SrLaCuN$_2$ (space group Cmmm) by r²SCAN -> magnetic moment per atom 0.00 μB/atom
MnAlF7 (space group Imma) by r²SCAN (remark: the crystal is unstable) -> reaction energy for F$_2$ evolution 2.38 eV per molecule
Ba$_2$BiCoO$_6$ (space group I4/mmm) by r²SCAN (remark: the magnetic order is undecided) -> magnetic moment per atom 0.00 μB/atom
Y$_2$NiSiO$_6$ (space group Cmc2$_1$) by r2SCAN+U -> formation energy -3.10 eV per atom
beta-LiGaO$_2$ by r²SCAN -> K$_0$ 95 GPa
CrVF$_8$ (space group P1) by r2SCAN+U+rVV10 -> average volume per atom 12.8 Å³ per atom
Li(CF4)2(PF6) (space group P-1) by r2SCAN+rVV10 -> magnetic moment per atom 0.00 μB/atom
ZnNiBO$_4$ (space group Pnma) by r2SCAN+U -> shear modulus of elasticity 82 GPa, Young's modulus E 214 GPa
LuMoO4 (space group C2/c) by r2SCAN+U -> average volume per atom 11.7 Å³ per atom
ZnGa$_2$S$_4$ (space group Fd$\bar{3}$m) by HSE -> calculated energy gap 2.28 eV
ordered FeGa$_{1.5}$Al$_{2.5}$ (space group Fmm2) by r²SCAN -> site magnetic moment (max.) 0.91 μB, magnetic polarization J 0.00 T, abs(P(E$_F$)) 0.00 %, energy of the lowest non-ferromagnetic order relative to the ferromagnetic state -6 meV per magnetic atom
GdNi$_2$O$_4$ (space group Fd$\bar{3}$m), (100) slab by r²SCAN -> γ$_{surf}$ 0.99 J m⁻²
Zn$_3$WO$_5$ (space group P$\bar{6}$2c) by r²SCAN -> calculated energy gap 2.09 eV
FeSi$_2$P$_4$ (space group Pnnm) by r2SCAN+rVV10 -> mass density 3.56 g/cm^3, cohesion energy 4.39 eV per atom
Cu$_2$Be$_2$O$_5$ (space group Pca2$_1$) by r²SCAN -> mass density 4.59 g/cm^3, E$_{compound}$ − E$_{competing}$ phases 70 meV per atom, cohesion energy 4.89 eV per atom, total DOS at the Fermi energy 0.10 per eV per atom
BaCdAs$_2$ (space group Imm2) by HSEsol -> formation energy -0.79 eV per atom
TaMn2Fe6 (space group R-3), (5-4-13) surface by r²SCAN -> E$_{vac}$ − E$_F$ 4.00 eV
LaO$_2$ (space group C2/m) by r²SCAN -> shear modulus of elasticity 39 GPa, Young's modulus E 101 GPa
Lu$_2$RuO$_6$ (space group P321) by r²SCAN -> calculated energy gap 0.00 eV
ZrTiMn3Si (space group P63mc), (20-21) surface by r²SCAN -> γ$_{surf}$ 2.00 J m⁻²
CsBiBr$_2$ (space group P4/mmm), (310) slab by r²SCAN -> γ$_{surf}$ 0.08 J m⁻²
CuHgO$_2$ (space group P4$_1$2$_1$2) by r2SCAN+U -> average volume per atom 14.1 Å³ per atom
InReS$_3$ (space group P$\bar{1}$) by r2SCAN+rVV10 -> mass density 6.06 g/cm^3, E$_{compound}$ − E$_{competing}$ phases 152 meV per atom, cohesion energy 4.51 eV per atom
Ag2CoAlF7 (space group C2/c, #15) by r2SCAN+U -> formation energy -2.50 eV per atom